Calculated properties

Q: What does ωB97M-V//r2SCAN+rVV10 give for the ligand transfer F* + Hhfac → hfac* + HF, which hands hfac to a top Al atom (originally bonded to 6 F) on α-AlF3(01-12), six-coordinated site (1.92 nm^2 surface supercell) (remark: not checked against measurements)?
A: The energy of the deepest minimum found relative to the separated reactants is -2.56 eV and the reaction energy from the deepest bound state found to the separated products is 1.52 eV.

Task: estimate the HSE06-D3(BJ)//r2SCAN+rVV10 result for the ligand transfer F* + SnCl4 → Cl* + SnFCl3, which hands Cl to a top Hf atom (originally bonded to 5 F and 3 O) on fluorinated monoclinic HfO2(-111), with 18.3 F per nm² (1.31 nm² cell) (remark: not checked against measurements; the starting site has a lower form; the surface is metastable, as it has a lower form).
Answer: energy of the deepest minimum found relative to the separated reactants -0.86 eV and reaction energy from the deepest bound state found to the separated products 1.56 eV

Task: estimate the HSE06-D3(BJ)//r2SCAN+rVV10 result for the ligand transfer F* + Al(CH3)3 → CH3* + AlF(CH3)2, which hands CH3 to a top Al atom (originally bonded to 2 O and 2 F; already with 1 CH3 in place of as many F) on fluorinated α-Al2O3(0001), with 10.2 F per nm² (1.37 nm² cell) (remark: not checked against measurements; the starting surface has a lower form).
Answer: energy of the deepest minimum found relative to the separated reactants -2.34 eV

Task: estimate the r2SCAN+rVV10 result for the ligand transfer F* + HCl → Cl* + HF, which hands Cl to a top Zn atom (originally bonded to 4 F and 1 O) on fluorinated wurtzite ZnO(10-10) with 11.9 F/nm² (1.34 nm^2 surface supercell) (remark: not checked against measurements; the surface is metastable, as it has a lower form).
Answer: energy of the deepest minimum found relative to the separated reactants -1.11 eV and reaction energy from the deepest bound state found to the separated products 0.58 eV